DFT results

Calculations on ordered Al₀.₆In₀.₄P₀.₆Sb₀.₄ (Cm) with GGA-PBEsol yield a formation energy referenced to the Cm phases of In₅P₃Sb₂ and Al₅P₃Sb₂ of 18.01 meV atom⁻¹. Calculations on ordered Al₀.₈In₀.₂P₀.₆Sb₀.₄ (Cm) with r²SCAN yield a formation energy referenced to the Cm phases of In₅P₃Sb₂ and Al₅P₃Sb₂ of 12.28 meV atom⁻¹.